{"formula": "amorphous In-Ga-Zn oxide (In:Ga:Zn = 2:3:1)", "case": "In atom (with a share of the trapped electrons; neighbours O at 2.21, 2.26, 2.50 and 2.52 Å; nearest metal In at 2.91 Å; 2.82 Å from the defect) at interstitial H (charge -1; as a hydroxyl; nearest metals Ga at 2.3 Å, Ga at 2.3 Å, Ga at 2.7 Å, In at 2.8 Å and In at 2.9 Å)", "xc": "LAK ΔSCF on r²SCAN geometries", "remark": "not checked against measurements; a learned potential made the glass; metals trap two of the electrons, and in HSE06 such forms are almost never as stable as charge +1; without the cell's charged background, about 0.2 eV higher per unit of positive charge", "In 3d core-level binding energy shift relative to the In average in the defect-free film [eV]": -0.20}
{"formula": "atomic N adsorbed on hydroxylated tetragonal SrTiO3(001), SrO-ended, with 3.3 OH that bridge two Sr and 3.3 lattice OH per nm²", "case": "coverage 0.83 per nm²", "xc": "r²SCAN+rVV10", "remark": "the real surface's reconstruction is left out; the surface is metastable, as it has a lower form; a bond of the surface opens", "net atoms-in-molecules (Bader) charge on the adsorbate [e]": -0.61, "vacuum level shift upon adsorption [eV]": 0.24, "adsorbate spin magnetic moment from Hirshfeld partitioning (absolute value) [μ_B]": 0.47}
{"formula": "SiH3I(ads) → SiH3(ads) + I(ads) on Si-terminated Mo5Si3(110)", "xc": "optB88-vdW//rev-vdW-DF2", "remark": "not checked against measurements", "energy change of the surface reaction, each species adsorbed on its own [eV]": -1.28}
{"formula": "amorphous mixed oxide of indium, gallium and zinc in the atomic proportions 3:2:1", "case": "O atom (bonded to 3 In and 1 Ga; 2.46 Å from the defect) at an O vacancy with one H 2.8 Å away (charge -1; as H on metal; the missing O was bonded to 4 In; the metals nearest to the vacant site are In at 1.7 Å, In at 2.0 Å, In at 2.2 Å, In at 2.4 Å and Ga at 3.4 Å)", "xc": "DFT-r2SCAN", "remark": "not checked against measurements; a learned potential made the glass; it may ionize in a larger cell; metals trap two of the electrons, and in HSE06 such forms are almost never as stable as charge +1; without the cell's charged background, about 0.2 eV higher per unit of positive charge; with the core hole its sign may differ", "initial-state O 1s core-level shift (CLS) from the mean O binding energy in the defect-free film [eV]": 0.03, "O 1s BE shift (initial state only, same atom, defective minus pristine) [eV]": 0.46}